At the optB88-vdW level, a neutral P vacancy (next to 3 Al and 1 In) in ordered In1.5Al0.5NP in P3m1, No. 156 (32-atom cell) shows a DOS within ~0.4 eV of E_F of 0.142 states/eV per atom.